Computed values

At the DFT-r2SCAN level, CaTi(BO3)2 in R-3 shows a 3d orbital population per Ti atom (occupied states) of 1.9, a band center ε_3d − E_VBM of occupied Ti states of -3.39 eV, a 2p orbital population per B atom (occupied states) of 1.0, a band center ε_2p − E_VBM of occupied B states of -4.32 eV, a 2p orbital population per O atom (occupied states) of 5.0 and a band center ε_2p − E_VBM of occupied O states of -2.57 eV.
At the DFT-r2SCAN level, Y2Cu3ZnAl4 in P-4m2 shows a 4d orbital population per Y atom (occupied states) of 2.2, a centroid of the occupied Y 4d PDOS (EF = 0) of -2.07 eV, a 3d orbital population per Cu atom (occupied states) of 9.7, a centroid of the occupied Cu 3d PDOS (EF = 0) of -3.57 eV, a 3d orbital population per Zn atom (occupied states) of 9.9 and a centroid of the occupied Zn 3d PDOS (EF = 0) of -7.61 eV.
According to DFT-r2SCAN, CrFeGaC in P-3m1 has a 4p orbital population per Ga atom (occupied states) of 2.3, a centroid of the occupied Ga 4p PDOS (EF = 0) of -3.71 eV, a 2p orbital population per C atom (occupied states) of 3.3 and a centroid of the occupied C 2p PDOS (EF = 0) of -5.13 eV.
At the r2SCAN+U level, La2ZnMnO6 in C2/m shows a 3d orbital population per Mn atom (occupied states) of 4.8, a band center ε_3d − E_VBM of occupied Mn states of -3.62 eV, a 2p orbital population per O atom (occupied states) of 4.9 and a band center ε_2p − E_VBM of occupied O states of -2.25 eV.
According to r2SCAN+rVV10, ZrSnSe3 in Pnma has a 4d orbital population per Zr atom (occupied states) of 2.6, a 5s orbital population per Sn atom (occupied states) of 1.8, a band center ε_5s − E_VBM of occupied Sn states of -5.51 eV, a 5p orbital population per Sn atom (occupied states) of 1.8, a 4p orbital population per Se atom (occupied states) of 4.5 and a band center ε_4p − E_VBM of occupied Se states of -2.58 eV.
At the r2SCAN+rVV10 level, Y3TeSe2 in P-3m1 shows a 4d orbital population per Y atom (occupied states) of 2.2, a 5s orbital population per Te atom (occupied states) of 1.6, a centroid of the occupied Te 5s PDOS (EF = 0) of -12.94 eV, a 5p orbital population per Te atom (occupied states) of 4.5, a centroid of the occupied Te 5p PDOS (EF = 0) of -4.55 eV and a 4p orbital population per Se atom (occupied states) of 4.6.
At the DFT-r2SCAN level, ordered Mg2In0.5Ga0.5 in C2/m shows a 5s orbital population per In atom (occupied states) of 1.5, a centroid of the occupied In 5s PDOS (EF = 0) of -5.58 eV, a 5p orbital population per In atom (occupied states) of 3.2, a centroid of the occupied In 5p PDOS (EF = 0) of -2.85 eV, a 4s orbital population per Ga atom (occupied states) of 1.7 and a centroid of the occupied Ga 4s PDOS (EF = 0) of -6.03 eV.
At the DFT-r2SCAN level, LaTi2Al20 in Fd-3m shows a 5d orbital population per La atom (occupied states) of 2.7, a centroid of the occupied La 5d PDOS (EF = 0) of -3.11 eV, a 4f orbital population per La atom (occupied states) of 0.3, a centroid of the occupied La 4f PDOS (EF = 0) of -0.93 eV, a 3d orbital population per Ti atom (occupied states) of 3.4 and a centroid of the occupied Ti 3d PDOS (EF = 0) of -2.03 eV.
At the r2SCAN+rVV10 level, NaErCl4 in P2/c shows a 5d orbital population per Er atom (occupied states) of 1.6, a 3p orbital population per Cl atom (occupied states) of 5.5 and a band center ε_3p − E_VBM of occupied Cl states of -1.31 eV.
At the DFT-r2SCAN level, NdIrIn2 in Cmcm shows a 5p orbital population per In atom (occupied states) of 2.1 and a centroid of the occupied In 5p PDOS (EF = 0) of -3.00 eV.
According to DFT-r2SCAN, Ti4TaBi2 in I4/mcm has a 6p orbital population per Bi atom (occupied states) of 3.8 and a centroid of the occupied Bi 6p PDOS (EF = 0) of -2.74 eV.
At the DFT-r2SCAN level, LiTl(NO3)2 in C2/c shows a 2p orbital population per O atom (occupied states) of 4.5 and a band center ε_2p − E_VBM of occupied O states of -3.27 eV.
According to r2SCAN+rVV10, Li2PaSnCl8 in P-1 has a 6d orbital population per Pa atom (occupied states) of 2.1, a 5f orbital population per Pa atom (occupied states) of 1.8, a band center ε_5f − E_VBM of occupied Pa states of -1.55 eV, a 5s orbital population per Sn atom (occupied states) of 2.0, a band center ε_5s − E_VBM of occupied Sn states of -5.85 eV and a 5p orbital population per Sn atom (occupied states) of 1.2.
According to r2SCAN+rVV10, Td-NbIrTe4 has a 5d orbital population per Ir atom (occupied states) of 8.0, a centroid of the occupied Ir 5d PDOS (EF = 0) of -3.57 eV, a 4d orbital population per Nb atom (occupied states) of 4.3, a centroid of the occupied Nb 4d PDOS (EF = 0) of -2.87 eV, a 5s orbital population per Te atom (occupied states) of 1.8 and a centroid of the occupied Te 5s PDOS (EF = 0) of -11.72 eV.
According to DFT-r2SCAN, YAg3Pd4O12 in Im-3 has a 2p orbital population per O atom (occupied states) of 4.9 and a centroid of the occupied O 2p PDOS (EF = 0) of -4.21 eV.
According to DFT-r2SCAN, BaAl2As2O7 in R32 has a 5p orbital population per Ba atom (occupied states) of 5.9, a band center ε_5p − E_VBM of occupied Ba states of -10.87 eV, a 3p orbital population per Al atom (occupied states) of 0.7, a band center ε_3p − E_VBM of occupied Al states of -3.50 eV, a 4s orbital population per As atom (occupied states) of 1.3 and a band center ε_4s − E_VBM of occupied As states of -6.46 eV.